First-principles data

r2SCAN run on Eu(OH)2Cl (P21/m) finished: effective mass mn* for electrons 2° away from the a axis = 8.2 mₑ, effective electron mass in the b direction = 20 mₑ
r2SCAN+rVV10 run on La6As2P3Se (C2/m) finished: Bader volume averaged over La sites = 22.7 Å3, Bader volume averaged over As sites = 35.2 Å3, Bader volume averaged over P sites = 33.0 Å3, Bader volume averaged over Se sites = 33.7 Å3
r2SCAN+rVV10 run on copper sulfate (Pban) finished: hole DOS mass mdh = 8.1 mₑ, Nv at 300 K = 5.8e+20 cm⁻³, spacing between the uppermost valence band and the next one of like spin = 0.00 eV
r2SCAN+U shifted to the HSE06 gap run on NaLiUF6 (P42nm) finished: index of refraction at 589 nm for light polarized perpendicular to the c-axis = 1.48, index of refraction along c at a wavelength of 589 nm = 1.51